monoclinic V2Si2O9 [Cm] by DFT-r2SCAN => volume per atom 18.7 Å³ per atom